We ran Boltzmann equation in r2SCAN+rVV10, with Be's mass set to 3 on AlBeB in F4̄3m, cubic (temperature: 300, grain: 20, mass of: Be, mass: 3.0) (remark: without scattering by electrons) and found that its b-direction κph at 300 K from the Peierls–Boltzmann equation at the r²SCAN level, with one element assigned a different atomic mass is 46.00 W/m·K, its κL along c at 300 K (r2SCAN BTE, mass of one atomic species changed) is 46.00 W/m·K and its κl,avg (T = 300 K, grain size 20 nm, BTE/r2SCAN, mass of one species altered) is 9.52 W/m·K. When Nb₃Ta₃Ce₂S₁₂ in R32, rhombohedral (temperature: 300, mass of: Nb, mass: 50.9) is calculated with Boltzmann equation in r2SCAN, with Nb's mass set to 50.9 (remark: without scattering by spins), the b-direction κph at 300 K from the Peierls–Boltzmann equation at the r²SCAN level, with one element assigned a different atomic mass is 14.02 W/m·K and the κL along c at 300 K (r2SCAN BTE, mass of one atomic species changed) is 3.61 W/m·K. We ran Boltzmann equation in r2SCAN, with S's mass set to 79 on Gd₃PS₃ in Pm3̄m, cubic (temperature: 300, mass of: S, mass: 79.0) (remark: without scattering by spins) and found that its b-direction κph at 300 K from the Peierls–Boltzmann equation at the r²SCAN level, with one element assigned a different atomic mass is 5.71 W/m·K and its κL along c at 300 K (r2SCAN BTE, mass of one atomic species changed) is 5.71 W/m·K.